{"formula": "MgRuGa", "sg": "Pmmm, no. 47", "case": "+2.4% (100) biaxial strain", "xc": "HISS", "computed VBM–CBM gap [eV]": 0.00}
{"formula": "Rh2Cu3", "sg": "R-3m, no. 166", "xc": "HSE06", "computed VBM–CBM gap [eV]": 0.00}
{"formula": "Sn3Ge2C", "sg": "I-4m2, no. 119", "case": "under uniaxial strain of -1% in the [001] direction", "xc": "r2SCAN", "computed VBM–CBM gap [eV]": 0.00}
{"formula": "HfTiSi2O8", "sg": "C222, no. 21", "case": "under uniaxial strain of -2.25% in the [010] direction", "xc": "HSE06", "computed VBM–CBM gap [eV]": 4.05}